- Zn4SSe2Te (space group Aem2): Stillinger-Weber (force field) bulk elastic modulus 76 GPa